Calculated properties

compound  symmetry  case  functional  remark  result
baddeleyite-type HfO2  -  Hf-site Ti (Ti_Hf), charge +1, spin 1/2, about C1 symmetry, nucleus: O with 3 Hf at 2.03 to 2.18 Å, 2.76 Å from the atom with the most spin  HSE06  the sign means little, as η is near 1  ¹⁷O quadrupole coupling constant -1.27 MHz; quadrupolar asymmetry parameter ηQ 0.98
alpha-quartz SiO2  P3221  Al on Si's site next to Ge on Si's site, charge 0, spin 1/2, about C1 symmetry, nucleus: O with 1 Si at 1.60 Å and 1 Al at 1.71 Å, 2.63 Å from the atom with the most spin  r²SCAN on HSE06 geometries  HSE06, which gave the structure, may spread the hole too far; the sign means little, as η is near 1  ¹⁷O quadrupole coupling constant 3.38 MHz
α-Al2O3  R-3c  interstitial W, charge +1, spin 1/2, about Ci symmetry, nucleus: O with 4 Al at 1.86 to 2.22 Å and 1 W at 2.13 Å, 2.13 Å from the atom with the most spin, mean of 2 alike  r²SCAN on HSE06 geometries  -  ¹⁷O quadrupole coupling constant -1.37 MHz; Voronoi atomic spin population ρ 0.051 electrons
bixbyite In2O3  Ia-3  Ga on In's site next to a vacancy of In, charge 0, spin 1/2, on the In site with 6 O at a mean 2.19 Å and the In site with 6 O at a mean 2.19 Å, about C1 symmetry, nucleus: O with 1 O at 1.31 Å and 2 In at 2.45 to 2.49 Å, with the most spin  r²SCAN on HSE06 geometries  the sign means little, as η is near 1  ¹⁷O quadrupole coupling constant -14.1 MHz
InGaZnO4  P2/m  Mg on Zn's site next to Zn on Ga's site, Ga and Zn ordered in rows, charge 0, spin 1/2, about C1 symmetry, nucleus: O with 1 Ga at 1.89 Å, 2 Zn at 1.99 Å and 1 Mg at 2.10 Å, 2.81 Å from the atom with the most spin  r²SCAN on HSE06 geometries  -  ¹⁷O quadrupole coupling constant 4.20 MHz; Voronoi atomic spin population ρ 0.030 electrons